Formula	Space group	Case	Theory	Remark	Defect's donor level by HSE06, below the conduction-band bottom [eV]	Defect's deepest level by HSE06, from the nearer band edge [eV]
CsNdTe2	R-3m, rhombohedral	missing Te atom	a hydrogen-like model (on r2SCAN's band mass)	a hydrogen-like estimate; 4f levels left out	0.04	0.17